Calculated properties

compound, symmetry, system, theory, remark, result
Ag1 K5 S3, "P-62m, hexagonal", +3% biaxial strain in the (0001) plane, PBEsol, -, strain energy 9.354 meV per atom; average in-plane stress (tensile positive) 1.475 GPa
Cd1 Pb3 Se1 Te3, "Pmmm, orthorhombic", -3.6% uniaxial strain along [010], r2SCAN, doubtful, strain energy 16.54 meV per atom
NbW2Mo3, C2/m, -1.6% biaxial strain in the (001) plane, PET-MAD-S 1.6 (machine-learned potential), -, strain energy 9.169 meV per atom; average in-plane stress (tensile positive) -5.785 GPa
Al1 Ga2 In1 O6, "Cm, monoclinic", +3.6% uniaxial strain along [100], SevenNet-l3i5 (machine-learned potential), -, strain energy 10.87 meV per atom; applied uniaxial stress (σ > 0 for tension) 1.347 GPa
La1 Mg7, "P4/mmm, tetragonal", -2% biaxial strain in the (001) plane, PBE+SOC, doubtful: it includes the strain energy of another functional's geometry, strain energy 5.940 meV per atom
Ga2AlP2N, P3m1, "-1.5% biaxial strain in the (11-20) plane, other dimensions held", PBE+D3(BJ), -, strain energy 6.285 meV per atom; average in-plane stress (tensile positive) -3.959 GPa
Hf1 O6 Si1 Sn1, "P2, monoclinic", "+2% uniaxial strain along [010], other dimensions held", PET-OMAD-S (machine-learned potential), -, strain energy 2.429 meV per atom; applied uniaxial stress (σ > 0 for tension) 1.980 GPa
Au3 Cu1 Sn4, "C2/m, monoclinic", -2% biaxial strain in the (001) plane, PET-OMAD-S (machine-learned potential), -, strain energy 5.604 meV per atom; average in-plane stress (tensile positive) -2.153 GPa
Hf2 N5 Zr3, "R-3m, rhombohedral", +1.5% biaxial strain in the (0001) plane, PET-MAD-S 1.6 (machine-learned potential), -, strain energy 6.028 meV per atom; average in-plane stress (tensile positive) 5.355 GPa
Ga2TeSe, P63mc, -1.5% biaxial strain in the (0001) plane, LDA, -, strain energy 4.188 meV per atom; average in-plane stress (tensile positive) -1.692 GPa
Rb4HCl3, P4/mmm, "-1.5% biaxial strain in the (100) plane, other dimensions held", PET-MAD-S 1.6 (machine-learned potential), -, strain energy 1.870 meV per atom; average in-plane stress (tensile positive) -0.589 GPa
B2 NiZn, -, -3.6% uniaxial strain along [001], PBE, doubtful, strain energy -0.511 meV per atom; applied uniaxial stress (σ > 0 for tension) 0.047 GPa
antifluorite Li2Te, Fm-3m, "+2.25% uniaxial strain along [001], other dimensions held", PBEsol+D3(BJ), -, strain energy 1.513 meV per atom; applied uniaxial stress (σ > 0 for tension) 1.030 GPa
Mo1 N1 W1, "Imma, orthorhombic", +3% shear strain between [100] and [001], PET-OMat-S (machine-learned potential), -, strain energy 4.445 meV per atom; τ 3.843 GPa
Ga2 Nb3 Ta3, "Pmm2, orthorhombic", -3% uniaxial strain along [100], PET-OMAD-S (machine-learned potential), -, strain energy 12.81 meV per atom; applied uniaxial stress (σ > 0 for tension) -8.352 GPa
Se8 Ta1 Ti1 Zr2, "C2/m, monoclinic", -0.75% biaxial strain in the (100) plane, PBE+D3(BJ), -, strain energy 1.069 meV per atom; average in-plane stress (tensile positive) -1.036 GPa
In6P3As2Sb, P3m1, -1.5% biaxial strain in the (0001) plane, MACE-MPA-0+D3(BJ) (machine-learned potential), -, strain energy 4.434 meV per atom; average in-plane stress (tensile positive) -1.704 GPa
IrSb3, Im-3, -2.4% uniaxial strain along [111], PBEsol, -, strain energy 6.437 meV per atom; applied uniaxial stress (σ > 0 for tension) -3.392 GPa
rutile germanium dioxide, -, +0.75% biaxial strain in the (001) plane, PBE, -, strain energy 0.819 meV per atom; average in-plane stress (tensile positive) 2.200 GPa
WS2, -, "sheet, +0.5% uniaxial strain along a shortest lattice vector", r2SCAN, -, strain energy 0.296 meV per atom; uniaxial membrane stress (negative in compression) 0.725 N/m
NbFeCoSi, F-43m, +3% uniaxial strain along [110], CHGNet 0.3.0 (machine-learned potential), -, strain energy 0.836 meV per atom; applied uniaxial stress (σ > 0 for tension) 1.877 GPa
ferroelectric LiTaO3, R3c, "+1.5% uniaxial strain along [11-20], other dimensions held", PBE, -, strain energy 1.599 meV per atom; applied uniaxial stress (σ > 0 for tension) 3.132 GPa
TiMoCN, P3m1, +0.5% uniaxial strain along [1-100], CHGNet 0.3.0 (machine-learned potential), -, strain energy 0.031 meV per atom; applied uniaxial stress (σ > 0 for tension) 0.892 GPa
As1 Mg1 Na1, "P4/nmm, tetragonal", "-1.5% uniaxial strain along [100], other dimensions held", PBEsol, -, strain energy 1.558 meV per atom; applied uniaxial stress (σ > 0 for tension) -1.246 GPa